First-principles data

- WMoS₃O, 2D sheet: PET-MAD-S 1.6 (machine-learned potential) ΔE_mix vs. isostructural 2D WMoO₄ and 2D WMoS₄ 36.89 meV atom⁻¹
- WMoSO₃, 2D sheet: DFT-PBEsol ΔE_mix vs. isostructural 2D WMoO₄ and 2D WMoS₄ 38.08 meV atom⁻¹